DFT results

## amorphous In-Zn-O with In:Zn = 2:1, O atom (bonded to 2 In and 1 Zn; 3.27 Å from the defect) at an O vacancy (charge +2; the missing O was bonded to 3 In; nearest metals In at 2.1 Å, In at 2.6 Å, In at 3.4 Å, In at 3.5 Å and In at 3.5 Å)
HSE06 on r2SCAN geometries results
remark: such values missed their lab check; a learned potential made the glass
quadrupole coupling C_Q of ¹⁷O: 5.29 MHz